r2SCAN+rVV10 run on Si(110) covered with hydrogen except at the reacting site, band of the bend of SiH bonded to three Si (4 modes per cell) at the reacting site before the step SiH2Cl2(g) → SiH2Cl* + Cl* (at two bonded surface atoms (bare Ge and bare Ge)), A_cell = 1.3 nm² finished: minimum harmonic wavenumber among the band's modes = 618 cm⁻¹, max. harmonic freq. in the band = 635 cm⁻¹
r2SCAN+rVV10 run on hydroxylated α-Al2O3(0001), with 15.3 bridging OH per nm², band of the symmetric C-H stretch of CH3 bonded to O (3 modes per cell) at the reacting site after the step O-H* + Hf(OMe)4 → O-Hf(OMe)3* + MeOH, 1.4 nm² cell (remark: such values missed their lab check in r2SCAN+rVV10; the product may have lower forms) finished: minimum harmonic wavenumber among the band's modes = 2911 cm⁻¹, max. harmonic freq. in the band = 2948 cm⁻¹, harmonic IR band position for out-of-plane polarization = 2942 cm⁻¹, harmonic vibrational frequency (E ∥ surface) = 2928 cm⁻¹
r2SCAN+rVV10 run on α-cristobalite SiO₂(101) with a single-silanol density of 4.9 nm⁻², band of the bend of CH bonded to two C (mixed with the rock of CH3 bonded to O; the 2nd highest in wavenumber of 7 such; 2 modes per cell) at the reacting site after the step O-H* + SiPh(OMe)3 → O-SiPh(OMe)2* + MeOH, A_cell = 1.6 nm² (remark: such values missed their lab check in r2SCAN+rVV10; the product may have lower forms) finished: minimum harmonic wavenumber among the band's modes = 1184 cm⁻¹, max. harmonic freq. in the band = 1208 cm⁻¹
r2SCAN+rVV10 run on (0001)-oriented β-Si₃N₄ with 6.0 NH₂ and 6.0 NH surface species per nm², band of the symmetric N-H stretch of weakly hydrogen-bonded NH2 bonded to Si (2 modes per cell) at the reacting site after the step N-H* + Hf(MeCp)2Me(OMe) → N-Hf(MeCp)2(OMe)* + CH4, A_cell = 1.5 nm² (remark: such values missed their lab check in r2SCAN+rVV10; the product may have lower forms) finished: minimum harmonic wavenumber among the band's modes = 3466 cm⁻¹, max. harmonic freq. in the band = 3496 cm⁻¹, harmonic IR band position for out-of-plane polarization = 3481 cm⁻¹, harmonic vibrational frequency (E ∥ surface) = 3489 cm⁻¹